Calculated properties

Within DFT (PBE), tetragonal Zr$_2$FeIr$_5$B$_2$ [P4/mbm, No. 127] is found to have an energy of formation of -0.66 eV per atom.
Within GFN1-xTB (tight binding), WMoS2Se2 [Pm] (+1% biaxial strain in the (001) plane) is found to have a mean electron mass of 0.91 electron masses.